compound	space group	method	lowest optical phonon at the zone centre (negative if imaginary) [cm⁻¹]
CsZnBr3	P63/mmc	PET-OMat-S (machine-learned potential)	25.01